With LDA, we obtain for Ca6As3BrCl2 (P31m) (remark: doubtful: it includes the strain energy of another functional's geometry) a mixing energy relative to Ca₂AsCl and Ca₂AsBr in the P3m1 structure of 2.234 meV atom⁻¹.